Calculated properties

formula & case & method & remark & result \\
\hline
*CH$_3$OH → *CH$_2$OH + *H over Ir(100) & - & r²SCAN+rVV10//rev-vdW-DF2 & the same calculation in rev-vdW-DF2 missed its lab check & activation energy (E$_a$) relative to the adsorbed reactant state 0.48 eV; E$_{TS}$ relative to the gas-phase reactant -0.45 eV \\
reaction CNH* → NH* + C* on Al-terminated D023-ZrAl3(110) & - & r²SCAN+rVV10//rev-vdW-DF2 & the same calculation in rev-vdW-DF2 missed its lab check & activation energy (E$_a$) relative to the adsorbed reactant state 0.51 eV \\
the reaction Rh(cyclo[CH2CHCHCHCHCH])(MeCp)* → Rh(MeCp)* + cyclo[CH2CHCHCHCHCH]* on Rh(100) & - & r²SCAN+rVV10//rev-vdW-DF2 & the same calculation in rev-vdW-DF2 missed its lab check; a bond is so stretched that an adsorbate may be little more than its pieces; the barrier may be too low, as DFT didn't follow the whole path & activation energy (E$_a$) relative to the adsorbed reactant state 0.36 eV \\
reaction MoCp(CO)2(NO)* → MoCp(CO)2* + NO* on Mo(110) precovered with 6.8 O per nm² & 1.75 nm² of surface per periodic cell & RPBE//rev-vdW-DF2 & an adsorbed state may be short-lived; only an estimate, as no saddle converged & activation energy (E$_a$) relative to the adsorbed reactant state 1.16 eV \\
*CoH(PF$_3$) → *Co(PF$_3$) + *H on the Co/Si-terminated CoSi$_2$(110) facet & - & r²SCAN+rVV10//rev-vdW-DF2 & the same calculation in rev-vdW-DF2 missed its lab check & activation energy (E$_a$) relative to the adsorbed reactant state 0.03 eV \\
reaction Ru(CH3)Cp(CO)2* → RuCp(CO)2* + CH3* on Ru(0001) precovered with 1.9 (Cp) per nm² & 1.59 nm² of surface per periodic cell & RPBE//rev-vdW-DF2 & the reactant is unbound in this method, so this means little & activation energy (E$_a$) relative to the adsorbed reactant state 0.65 eV \\
*CH$_2$OH → *CHOH + *H on the Al/Ru-terminated RuAl(110) facet & - & r²SCAN+rVV10//rev-vdW-DF2 & the same calculation in rev-vdW-DF2 missed its lab check; the slab's lower magnetic state isn't used & activation energy (E$_a$) relative to the adsorbed reactant state 0.07 eV \\